Simulation summary

crystal; case; method; remark; common logarithm of the rate constant of the back reaction in s⁻¹ per site, at 300 °C and unit coverages
reaction Ni(CH2CHCH2)(Cp)* → Ni(cyclo[CCHCHCHCH])(CH2CHCH2)* + H* on Ni/Si-terminated NiSi(010) (axes b < a < c); -; harmonic transition-state theory on optB88-vdW//rev-vdW-DF2; "the same calculation in rev-vdW-DF2 missed its lab check on barriers; an adsorbate's ring lies on the surface, and has nearly left its metal; the barrier may be far too high, as the path may not begin at the reactant's lowest pose"; -2.8
reaction Ru(dmpd)2* → Ru(CH3C(CH2)CC(CH2)CH3)(dmpd)* + H* on Ru(10-11); dmpd: 2,4-dimethylpentadienyl; harmonic transition-state theory on rev-vdW-DF2; "this method missed its lab check on barriers; close to its periodic image, so may depend on the cell's size; the barrier may be far too high, as the path may not begin at the reactant's lowest pose"; -25.7
reaction Rh(MeCp)(chd)* → Rh(cyclo[CH2CHCHCHCHCH])(MeCp)* + H* on Rh(111); chd: 1,3-cyclohexadiene; harmonic transition-state theory on rev-vdW-DF2; "this method missed its lab check on barriers; an adsorbate's ring lies on the surface, and has nearly left its metal"; -13.0